With CHGNet 0.3.0 (machine-learned potential), we obtain for LaCo<sub>2</sub>B<sub>2</sub> (#139) (uniaxially strained by +2% along [001]) an energy relative to the unstrained cell of 1.917 meV/atom and a uniaxial stress, positive in tension of 2.403 GPa.

Calculations on InAlN2 (P3m1) (+1.6% biaxial strain in the (0001) plane, other dimensions held) with SevenNet-l3i5 (machine-learned potential) yield an energy relative to the unstrained cell of 7.409 meV/atom and a mean in-plane stress, positive in tension of 5.427 GPa.

With PET-OMat-S (machine-learned potential), we obtain for NbGa<sub>3</sub> (#139) (+0.75% isotropic strain within the (001) plane) an energy relative to the unstrained cell of 1.833 meV/atom and a mean in-plane stress, positive in tension of 2.409 GPa.

Calculations on quartz (SiO<sub>2</sub>) (#152) (+3% isotropic strain within the (0001) plane) with Vashishta (force field) yield an energy relative to the unstrained cell of 5.065 meV/atom and a mean in-plane stress, positive in tension of 2.086 GPa.

With PET-OMAD-S (machine-learned potential), we obtain for PbTiO<sub>3</sub> (#99) (+1% isotropic strain within the (001) plane) an energy relative to the unstrained cell of 1.053 meV/atom and a mean in-plane stress, positive in tension of 1.435 GPa.

With PBE, we obtain for wurtzite ZnS (#186) (+1.6% isotropic strain within the (0001) plane) an energy relative to the unstrained cell of 4.358 meV/atom and a mean in-plane stress, positive in tension of 2.186 GPa.

Calculations on ZrPtGe (F-43m) (-1% uniaxial strain along [110]) with PW91 yield an energy relative to the unstrained cell of 1.011 meV/atom and a uniaxial stress, positive in tension of -1.609 GPa.

With PET-OMAD-S (machine-learned potential), we obtain for Ni<sub>2</sub>Ga<sub>3</sub> (#164) (+1% isotropic strain within the (0001) plane) an energy relative to the unstrained cell of 2.156 meV/atom and a mean in-plane stress, positive in tension of 2.515 GPa.